When Be8(SeO5)(SeO4)7 (P1, No. 1) is calculated with r²SCAN, the volume per atom is 13 Å3/atom.

We ran r²SCAN on Co2Ge (Cmcm) and found that its volume per atom is 12 Å3/atom.